r²SCAN+rVV10 gives ZrBe2C2 in P-3m1 a ρ of 4.71 g/cm³, a decomposition energy ΔE_d (compound minus competing phases) of 70 meV atom⁻¹, an energy of cohesion of 6.36 eV/atom and an electronic density of states at the Fermi level N(E_F) of 0.06 per eV per atom. r2SCAN predicts that CuMg(CO3)2 in P-1 has a ρ of 3.69 g/cm³, a decomposition energy ΔE_d (compound minus competing phases) of 6 meV atom⁻¹ and an energy of cohesion of 5.47 eV/atom. r²SCAN+rVV10 predicts that ErTmN2 in R-3m has a ρ of 10.99 g/cm³ and a decomposition energy ΔE_d (compound minus competing phases) of 0 meV atom⁻¹. r²SCAN+U predicts that calcite-type CrBO3 has a ρ of 4.24 g/cm³ and a decomposition energy ΔE_d (compound minus competing phases) of -39 meV atom⁻¹.